Q: What does r2SCAN with semicore states give for an O atom (bonded to 3 In at 2.00 to 2.16 Å) (the lower in coupling of 2 such) in amorphous oxide with a metal composition of In:Ga:Zn = 3:2:1 (quenched structure 1, no defects) (remark: such values missed their lab check; a learned potential made the glass)?
A: The quadrupole coupling C_Q of ¹⁷O is 5.17 MHz.

Task: estimate the HSE06 on r2SCAN+rVV10 geometries result for a slab model of the orthorhombic Pca21 HfO2 (100) surface (free-standing, 6 cation layers) (polar axis: c, adsorbed HF: 1 per face, cell area: 25 Å²) (remark: not checked against measurements).
Answer: surface energy (mean of both faces, relative to the crystal and free HF at 0 K) 0.1 J/m2, energy relative to the bulk monoclinic (P21/c) phase and free HF at 0 K 103.6 meV per cation, energy of the crystal that it was cut from relative to the bulk monoclinic (P21/c) phase 72.4 meV per cation and energy change from the bare film (per HF taken up, negative if favorable) -2.217 eV

Task: estimate the rev-vdW-DF2 result for bond cleavage in H2* to give 2 H* at the tetragonal WSi2(112) surface terminated by Si atoms (remark: this method missed its lab check).
Answer: activation barrier from the adsorbed reactant 0.65 eV and energy of the transition state relative to the gas-phase reactant 0.59 eV

Task: estimate the r2SCAN + spin-orbit coupling + Boltzmann transport with a constant mean free path result for La2H5 [I41/amd, #141] (after r2SCAN structural relaxation) (remark: not checked against measurements).
Answer: transverse orbital magnetoresistance Δρ/ρ (averaged over three axes, with field times mean free path at 100 T nm) 1.2 %, transverse orbital magnetoresistance Δρ/ρ (averaged over three axes, with field times mean free path at 1000 T nm) 34 %, longitudinal orbital magnetoresistance Δρ/ρ (averaged over three axes, with field times mean free path at 100 T nm) 0.27 % and longitudinal orbital magnetoresistance Δρ/ρ (averaged over three axes, with field times mean free path at 1000 T nm) 7.5 %

Task: estimate the r2SCAN+rVV10 result for AlMe3 adsorbed on fluorinated rutile SnO2(110), with 4.7 terminal F and 4.7 bridging F per nm² (coverage 0.78 per nm², reacted: its Al on 2 F, rearranged, and in the adsorbate 1 Al-C bond opened and 1 C-C bond formed) (remark: electrons probably enter the slab's conduction band, so it's sensitive to the cell and method).
Answer: shortest bond from adsorbate Al to surface F 1.71 Å

Task: estimate the PBEsol on HSE06 geometries result for the indium vacancy in bixbyite diindium trioxide [Ia-3, #206] (charge +1, spin 1, on the In site with 6 O at a mean 2.19 Å, about C1 symmetry, nucleus: In with 5 O at 2.10 to 2.19 Å, 4.58 Å from the atom with the most spin, mean of 2 alike) (remark: a lower, rearranged state exists; the state is in doubt; the isotropic part lacks core polarization).
Answer: isotropic ¹¹⁵In hyperfine coupling a -15.5 MHz and axial ¹¹⁵In hyperfine coupling b (A∥ = a + 2b) 0.46 MHz

Q: What does r2SCAN+rVV10 give for polar orthorhombic (Pca21) ZrO2 with Be on 3.12% of the cation sites and compensating vacancies on 1.56% of the O sites ((001) film at +2% biaxial strain, one quasi-random Zr31BeO63 cell, single domain, axis 1 the long one and 3 along the polarization as counted from fluorite) (remark: not checked against measurements)?
A: The elastic constant C44 is 74 GPa, the elastic constant C55 is 39 GPa and the elastic constant C66 is 88 GPa.

Q: What does r2SCAN+rVV10 give for GaEt3 adsorbed on bare InP(110) (adsorbed without dissociation, 0.68/nm²)?
A: The net Bader charge on the adsorbate is -0.11 e and the vacuum level shift on adsorption is -0.10 eV.

Q: What does transition-state theory with Eckart tunneling on PW6B95-D3(BJ)//ωB97X-D3(BJ) give for the gas-phase abstraction Al(CH3)2Cl + Cl → Al(CH2)(CH3)Cl + HCl (remark: in ωB97M-V at 300 °C it's limited by collisions, so only an upper bound; overstated, as the saddle lies below the reactants; the pair may be trapped as a complex)?
A: The log10 of the rate constant in cm³ molecule⁻¹ s⁻¹ (100 °C, high-pressure limit) is -9.4, the log10 of the rate constant in cm³ molecule⁻¹ s⁻¹ (200 °C, high-pressure limit) is -9.3, the log10 of the rate constant in cm³ molecule⁻¹ s⁻¹ (300 °C, high-pressure limit) is -9.4 and the log10 of the rate constant in cm³ molecule⁻¹ s⁻¹ (400 °C, high-pressure limit) is -9.5.

Q: What does LC-ωPBE-D3(BJ)/SMD//B3LYP-D4 give for Ge–Si bond cleavage in GeHF2-SiH3 (a cluster model of SiGe) by HF2⁻ in aqueous solution (associative pathway, 3 additional explicit waters, etchant concentration 1 mol/L) (remark: this method missed its lab check; B3LYP-D4 and ωB97M-V disagree, so the saddle may be misplaced; ωB97M-V's barriers for Ge and SiGe are far above those from measured etch rates)?
A: The Gibbs energy barrier at 25 °C (largest rise from the reactants or any minimum reached first) is 166.7 kJ/mol and the log10 of the Eyring rate per bond in s⁻¹ (25 °C, 1 mol/L of etchant) is -16.4.

Q: What does r²SCAN give for the O atom (of those within 4 Å) whose 1s level changes most at an O vacancy holding one H (charge +1) in a-InGaZnO4 model prepared by cooling at 3 K/ps (remark: such values missed their lab check; a learned potential made the glass; some sites include a lasting rearrangement of the glass)?
A: The size of the quadrupole coupling C_Q of ¹⁷O (mean over 21 sites) is 3.64 MHz, the size of the quadrupole coupling C_Q of ¹⁷O (lowest of 21 sites) is 1.83 MHz, the size of the quadrupole coupling C_Q of ¹⁷O (highest of 21 sites) is 6.28 MHz, the scatter (1σ) of the size of the quadrupole coupling C_Q of ¹⁷O (over 21 sites) is 1.22 MHz, the size of the quadrupole coupling C_Q of ¹⁷O (mean over the 3 sites where it's bonded to 2 In and 1 Ga) is 3.77 MHz and the size of the quadrupole coupling C_Q of ¹⁷O (mean over the 3 sites where it's bonded to 1 In and 2 Ga) is 5.03 MHz.

Q: What does HSE06 give for complex of one oxygen vacancy and 2 hydrogen atoms near the a-HfO2/a-InGaZn4O7 interface (depth in a-InGaZn4O7 = 2.7 Å, relative to interface 1) (remark: one site in one model; includes a wider rearrangement of the stack; a lower structure may be missing; the passivant doesn't stay bonded at the defect; not checked against measurements)?
A: The binding energy (positive if bound) relative to 2 free H atoms (Fermi level at the VBM of amorphous InGaZn4O7) is 10.67 eV, the binding energy (positive if bound) relative to 2 free H atoms (Fermi level at mid-gap of amorphous InGaZn4O7) is 8.20 eV and the binding energy (positive if bound) relative to 2 free H atoms (Fermi level at the CBM of amorphous InGaZn4O7) is 5.73 eV.

Q: What does PBEsol ΔSCF on r2SCAN+rVV10 geometries give for a C atom (bonded to 3 H and C; one of 3 alike) of gaseous triethoxoantimony (Sb(OEt)3) (isolated, in vacuum) (remark: its lab check passed, but lacked some of these elements)?
A: The core-level C 1s binding energy (from the vacuum level, calibrated to one measured line) is 290.47 eV and the core-level C 1s binding-energy shift (relative to C bonded to 4 H in gaseous CH4) is -0.37 eV.

Task: estimate the r2SCAN on r2SCAN+rVV10 geometries result for the reaction Si-H + NH3 → Si-NH2 + H2 of one molecule with one Si-H bond in hydrogenated amorphous silicon carbonitride (SiCN:H) with 39% H (modelled as Si36N22C28H54) (mean over 3 typical bonds) (remark: barely checked against measurements; the glass is a bond-switching model; probably about 0.2 eV too low, to judge by coupled cluster on molecules; at some sites it includes a lasting rearrangement of the glass).
Answer: transition-state energy (relative to the free gas and the empty glass) 1.96 eV

Q: What does optB88-vdW//rev-vdW-DF2 give for the surface step Si2H6* + Cl* ⟶ SiH3SiH2* + HCl* on CoSi2(111) terminated by Si (remark: not checked against measurements; an adsorbed state has a lower form, perhaps behind a barrier; a bond is so stretched that an adsorbate may be little more than its pieces)?
A: The reaction energy (each species adsorbed separately) is -0.05 eV.

Task: estimate the r²SCAN result for the Si_Cu–S_Cu defect pair in Cu (copper) [Fm-3m, #225] (108-site supercell, pair separation 4.46 Å, lattice-site separation 4.37 Å, 2 common host neighbors).
Answer: shortest S-Cu distance 2.48 Å and displacement of S off the lattice site 0.09 Å